DFT results

[harmonic transition-state theory on rev-vdW-DF2] Si₃H₈* ⟶ SiH₃SiH₂* + SiH₃* on Ni/Si-terminated NiSi(111) with an acetylacetonate areal density of 1.9 per nm², 1.54 nm² cell, acac: acetylacetonate (remark: this method missed its lab check on clean surfaces' barriers; an adsorbed state may be short-lived; the surface itself rearranges; only an estimate, as no saddle converged): 200 °C forward rate constant, log10(k/s⁻¹) = 3.0, 300 °C forward rate constant, log10(k/s⁻¹) = 4.3, 400 °C forward rate constant, log10(k/s⁻¹) = 5.2
[r²SCAN] ScAl in Pm-3m, dissolved Na, rich limits set by the pure elements or spontaneous vacancies, ignoring other compounds (remark: this method missed its lab check; this route is in doubt): equilibrium activation energy for diffusion by the Sc vacancy mechanism, relative to its most stable site (Sc-rich limit) = 3.62 eV, equilibrium activation energy Q for diffusion via Al vacancies in the Sc-rich limit, measured from its lowest-energy site = 3.38 eV, equilibrium activation energy Q for diffusion via Sc vacancies in the Al-rich limit, measured from its lowest-energy site = 1.97 eV, equilibrium activation energy for diffusion by the Al vacancy mechanism, relative to its most stable site (Al-rich limit) = 5.67 eV
[r²SCAN] rhombohedral perovskite LaAlO₃, complex of magnesium replacing aluminum and nitrogen replacing oxygen, charge +2: net Bader charge of one oxygen atom located 3.4 Å from the centre of the defect = -1.56 e, net Bader charge of one oxygen atom located 3.6 Å from the centre of the defect = -1.52 e, net Bader charge of one oxygen atom located 4.2 Å from the centre of the defect = -1.58 e, net Bader charge of one oxygen atom located 4.7 Å from the centre of the defect = -1.55 e, net Bader charge of one oxygen atom located 5.4 Å from the centre of the defect = -1.55 e
[r2SCAN+rVV10] bare Ru(10-10) following fluorine adsorption, 13.1 × 10¹⁴ cm⁻² F added, reaction HF(g) → F(surface) + 1/2 H2(g), 0.92 nm² cell (remark: this method missed its lab check; r2SCAN+rVV10's magnetism here may be an artefact): avg. reaction energy, zero to current coverage = -0.44 eV
[r2SCAN+rVV10] wurtzite AlN with Ca on 12.5% of the cation sites and compensating vacancies on 4.17% of the N sites, stress-free, one quasi-random Al42Ca6N46 cell: mean internal coordinate u = 0.3939
[HISS] zinc-blende GaSb in F-43m, Ga on Sb's site, net spin 1 μB at charge -1 and 0 μB at charge -2 (remark: from an extrapolated curve; such values missed their lab check): Franck–Condon energy EFC in final charge state -1, from the ground-state geometry of initial charge state -2 = 0.11 eV, Huang–Rhys factor on the q = -1 potential energy surface, starting from the q = -2 structure = 8.4
[rev-vdW-DF2//r2SCAN+rVV10] clean Si₀.₅Ge₀.₅(100)-p(2×2) with asymmetric dimers after uptake of 8.2 H/nm², reaction H(g) → H(surface), 1.23 nm² cell (remark: r2SCAN+rVV10 missed its lab check on metals; a rebuilt layer, which a real surface needn't reach; one random arrangement of the alloy): avg. reaction energy, zero to current coverage = -2.97 eV
[r²SCAN] amorphous In-Ga-Zn-O (In:Ga:Zn = 1:1:2), O atom (bonded to 2 In, 1 Ga and 1 Zn; 2.71 Å from the defect) at an O vacancy with one H 3.4 Å away (charge -1; as H on metal; the missing O was bonded to 1 Ga and 3 Zn; the metals nearest to the vacant site are Zn at 1.5 Å, Ga at 1.6 Å, Zn at 2.8 Å, Zn at 3.3 Å and Zn at 3.4 Å) (remark: such values missed their lab check; a learned potential made the glass; metals trap two of the electrons, and in HSE06 such forms are almost never as stable as charge +1; the sign means little, as η is near 1): NQCC C_Q for ¹⁷O = 3.01 MHz, η (EFG) = 0.96
[r2SCAN + T-matrix and Boltzmann transport] ZnInGaO₄ in R3m, #160, cerium replacing indium, ordered model, charge +1, no free-carrier scattering, 1e20 defects/cm³ (remark: this method missed its lab check on dopants that give free carriers; the real, disordered material conducts heat much less well): average defect scattering rate of 0.5 THz phonons from mass contrast alone = 0.00079 ns⁻¹, average defect scattering rate of 1 THz phonons from mass contrast alone = 0.013 ns⁻¹, average defect scattering rate of 1.5 THz phonons from mass contrast alone = 0.079 ns⁻¹, average defect scattering rate of 2 THz phonons from mass contrast alone = 0.31 ns⁻¹, average defect scattering rate of 3 THz phonons from mass contrast alone = 6.4 ns⁻¹, average defect scattering rate of 4 THz phonons from mass contrast alone = 6.0 ns⁻¹
[rev-vdW-DF2] reaction Co(tmeda)Cl2* + BH2* → Co(tmeda)Cl* + BH2Cl* on Co(0001), tmeda: tetramethylethylenediamine (remark: this method missed its lab check; a bond is so stretched that an adsorbate may be little more than its pieces; the barrier may be far too high, as the path may not begin at the reactant's lowest pose; the path's real top is probably higher; only an estimate, as no saddle converged; further bonds break past the saddle): activation energy relative to the separately adsorbed reactants = 1.59 eV
[B3LYP-D4/C-PCM] the second transition state in the aqueous cleavage of the Si-N bond of Si(NHSiH3)(NH2)2-NH2 (a cluster model of silicon nitride) by HF with H3PO4, 3 further explicit waters, etchant at 1 mol/L, its parts already together, associative path; at this point: Si-F forms and H transfer: interatomic distance r(Si-N) for the bond to the departing group = 1.942 Å, imaginary frequency (absolute value) = 188 cm-1, Si-F distance (forming bond) = 2.178 Å, ∠(forming bond, bond to LG) = 77 degrees
[r²SCAN] IrO₂ in P4₂/mnm, #136, rhenium replacing iridium (remark: not checked against measurements): solution energy of Re relative to bulk Re and bulk Ir = -1.98 eV